DFT results

monoclinic hafnium oxide, hafnium self-interstitial, net spin 1 μB at charge +1 and 0 μB at charge 0, in a metastable form at charge 0 / HISS (remark: such values missed their lab check) / Franck–Condon relaxation energy in charge state +1 after a vertical transition from charge state 0 0.83 eV / Huang–Rhys factor in charge state +1, starting from the geometry of charge state 0 24 / energy of the effective phonon mode at charge +1, 1D configuration coordinate for the +1/0 transition 26 meV / Franck–Condon relaxation energy in charge state 0 after a vertical transition from charge state +1 0.69 eV / Huang–Rhys factor in charge state 0, starting from the geometry of charge state +1 20 / energy of the effective phonon mode at charge 0, 1D configuration coordinate for the +1/0 transition 24 meV